formula & space group & system & method & remark & result \\
\hline
monoclinic HfO2 & P21/c & Ca on Hf's site next to Ta on Hf's site, charge -2, spin 1/2, about C1 symmetry, nucleus: Ta with 7 O at 1.96 to 2.26 Å, part of the defect and with the most spin & PBEsol on HSE06 geometries & - & net spin within the atom's Voronoi cell 0.530 electrons \\
hexagonal La$_{2}$O$_{3}$ & P$\bar{3}$m1 & Ni$_{La}$ defect, charge +1, spin 2, about Cs symmetry, nucleus: Ni with 4 O at 1.86 to 1.93 Å, part of the defect and with the most spin & HSE06 hybrid DFT & a lower, rearranged state exists & net spin within the atom's Voronoi cell 2.076 electrons; site-projected net spin of s character (PAW sphere) 0.004 electrons; atomic p spin population ρ$_{p}$ (PAW sphere) 0.027 electrons; atomic d spin population ρ$_{d}$ (PAW sphere) 1.989 electrons \\
4H-CSi & P6$_{3}$mc & Mo$_{i}$ defect, 4H polytype, charge +3, spin 3/2, about C3v symmetry, nucleus: Si with 4 C at 1.88 to 1.91 Å, 3.69 Å from the atom with the most spin, mean of 3 alike & HSE06 hybrid DFT & the ground state is unsure & net spin within the atom's Voronoi cell 0.011 electrons; site-projected net spin of s character (PAW sphere) 0.001 electrons; atomic p spin population ρ$_{p}$ (PAW sphere) 0.003 electrons; atomic d spin population ρ$_{d}$ (PAW sphere) 0.002 electrons \\
HfZrO4 & Pc & Al on Zr's site next to Ti on Hf's site, polar orthorhombic phase, Hf and Zr in alternate (001) planes, charge -2, spin 1/2, about C1 symmetry, nucleus: Hf with 7 O at 2.02 to 2.31 Å, 3.78 Å from the atom with the most spin & DD-PBE0 on HSE06 geometries & - & net spin within the atom's Voronoi cell 0.002 electrons \\
rutile SnO2 & P42/mnm & Zn on Sn's site, charge -1, spin 1/2, about Cs symmetry, nucleus: Sn with 6 O at 2.06 to 2.07 Å, 3.72 Å from the atom with the most spin & r²SCAN on HSE06 geometries & - & net spin within the atom's Voronoi cell -0.001 electrons \\
diamond-cubic Ge & Fd$\bar{3}$m & Co$_{Ge}$ defect, at the measured lattice, charge -2, spin 3/2, about Td symmetry, nucleus: Ge with 4 Ge at 2.45 to 2.46 Å, 8.01 Å from the atom with the most spin, mean of 12 alike & HSE06 hybrid DFT & - & net spin within the atom's Voronoi cell 0.005 electrons; site-projected net spin of s character (PAW sphere) 0.002 electrons; atomic p spin population ρ$_{p}$ (PAW sphere) 0.002 electrons \\
monoclinic O$_{2}$Zr & P2$_{1}$/c & Ir$_{Zr}$ defect, charge +2, spin 3/2, about C1 symmetry, nucleus: Zr with 7 O at 2.03 to 2.42 Å, 3.4 Å from the atom with the most spin & HSE06 hybrid DFT & - & net spin within the atom's Voronoi cell 0.004 electrons; site-projected net spin of s character (PAW sphere) 0.002 electrons; atomic p spin population ρ$_{p}$ (PAW sphere) 0.001 electrons; atomic d spin population ρ$_{d}$ (PAW sphere) 0.001 electrons \\
α-Al$_{2}$O$_{3}$ & R$\bar{3}$c & Cr$_{Al}$ defect, charge -2, spin 5/2, about C3 symmetry, nucleus: Al with 6 O at 1.80 to 2.10 Å, 2.87 Å from the atom with the most spin, mean of 3 alike & PBEsol on HSE06 geometries & - & net spin within the atom's Voronoi cell 0.010 electrons \\